Calculated properties

rhombohedral FeBiO₃, -3% uniaxial deformation along [11̄00]; PBEsol; largest spin moment on one atom 3.591 μB; energy relative to the unstrained cell 4.052 meV/atom; uniaxial stress, positive in tension -3.579 GPa [measured: unstrained FeBiO3 (R3c): ordered moment 3.75 μB (for Fe)]
Ru₅Ta₄Ti [P4/mmm]; PET-OMAD-S (machine-learned potential); volume 15.2 Å³ per atom
Al₉CuAgIr [P4mm], (001) in-plane biaxial strain of +0.75%; PBEsol (remark: doubtful); energy relative to the unstrained cell 0.725 meV/atom
GaInCu₂O₄ [P3̄m1]; PBE (remark: without LO-TO splitting); highest zone-center phonon frequency 698 cm⁻¹
CuTa [P4/nmm]; r²SCAN; formation energy 0.16 eV per atom
Sn4Ge3 [C2/m], at 4 GPa; PBE (remark: doubtful); density of states within about 0.2 eV of the Fermi level 0.463 states/eV per atom
Nb₃Ta₂C₅ [Immm]; MACE-MPA-0 (machine-learned potential); volume 11.3 Å³ per atom
Hf₂N₂O [C2/c]; HSEsol; theoretical smallest direct gap 3.181 eV
LiKH₂S₂ [P4̄m2], under an applied pressure of 16 GPa; PBEsol; volume 12.6 Å³ per atom
Hf₂Sc₂O₅Se₂ [I4/mmm], under an applied pressure of 4 GPa; PET-OMAD-S (machine-learned potential); volume 15.3 Å³ per atom
KBa6Sc [P-6m2]; PET-MAD-S 1.6 (machine-learned potential); elastic constant C11 -23.50 GPa; elastic constant C12 42.98 GPa; elastic constant C13 2.77 GPa; elastic constant C33 20.26 GPa; elastic constant C44 0.90 GPa
GeSnO₄ [Cmmm]; AM05; lowest optical phonon at the zone centre (negative if imaginary) 47.07 cm⁻¹
Ta3Hf4VSi8 [Pmm2]; PBEsol (remark: doubtful: it includes the strain energy of another functional's geometry); formation energy -0.40 eV per atom
Pt₄SSe₇ [P3m1]; rev-vdW-DF2; formation energy -0.38 eV per atom
MgZn5O6 [P31m], -1.5% biaxial strain in the (0001) plane; HSE06@PBE; theoretical smallest direct gap 2.858 eV
Al3P2As [P3m1]; PET-OMat-S (machine-learned potential) (remark: without LO-TO splitting); highest zone-center phonon frequency 427 cm⁻¹
GaAg₆Sb [Pmm2], -1.5% uniaxial deformation along [100]; PBEsol; volume 17.5 Å³ per atom
Sr₈K₂Si₃S₅ [Fmm2]; r²SCAN; lattice constant a 12.21 Å; lattice constant b 16.02 Å; lattice constant c 11.10 Å; density 3.132 g/cm³; mean distance to the nearest neighbour 2.863 Å
SiO₂ [Pccn], (100) in-plane biaxial strain of +1%; optB88-vdW; mean electron effective mass 0.54 electron masses [measured: SiO2 (amorphous): electron mass 0.5 m_e (film, tunnelling effective mass, thermally grown thin oxide, Fowler-Nordheim tunnelling)]
Sn₂Ni₂La [I4/mmm], under an applied pressure of 8 GPa; LDA; density of states within about 0.2 eV of the Fermi level 0.744 states/eV per atom
V₂Te₃ [R3̄], (0001) in-plane biaxial strain of +1%; PBE; net magnetic moment 0.81 μB per atom
AlB₂N₃ [P3m1]; GW (G0W0 from PBE); theoretical band gap 5.06 eV
Sn₅Li₁₃ [P3̄m1]; r2SCAN+SOC; density of states within about 0.4 eV of the Fermi level 0.177 states/eV per atom
Sb₂FeGaO₆ [R3], (0001) in-plane biaxial strain of -4.5%; PBE; strain normal to the (0001) plane 1.030 %
Ru₄NbTi [F4̄3m], at the lattice parameters of TiNbCo₄; LDA; density of states within about 0.2 eV of the Fermi level 0.799 states/eV per atom
InLiMn2O4 [Pmm2]; PBE; theoretical band gap 0.00 eV
Zn₅CdS₃Se₃ [Cm]; Stillinger-Weber (force field); shear modulus (Hill average) 35.32 GPa; Young's modulus (Hill average) 92.38 GPa; Poisson's ratio (Hill average) 0.308; longitudinal speed of sound in a polycrystal 5.134 km/s; transverse speed of sound in a polycrystal 2.706 km/s; elastic Debye temperature 320.7 K
GaInSe₂, freestanding sheet; PET-OMAD-S+D3(BJ) (machine-learned potential); lowest optical phonon at the zone centre (negative if imaginary) 39.11 cm⁻¹
NiPtFeMn [Pmmm], (001) in-plane biaxial strain of +2.4%; LDA; density of states within about 0.4 eV of the Fermi level 1.099 states/eV per atom; largest spin moment on one atom 2.813 μB; energy relative to the unstrained cell 12.09 meV/atom; mean in-plane stress, positive in tension 6.521 GPa
n = 2 Ruddlesden–Popper Ti₂Sr₃O₇, -0.8% uniaxial deformation along [110]; LAK; hole mass (harmonic mean over directions) 1.442 m_e
TlGeI3 [R3m], on the lattice of CsGeI3; HSE06@PBE; theoretical band gap 1.18 eV
MoW₃S₆Se₂ [Imm2], (010) in-plane biaxial strain of -1%; PBE+D3(BJ); lattice constant a 3.152 Å; lattice constant b 24.75 Å; lattice constant c 5.453 Å; density 7.788 g/cm³; mean distance to the nearest neighbour 2.420 Å; shortest distance from S to its first shell of neighbours 2.394 Å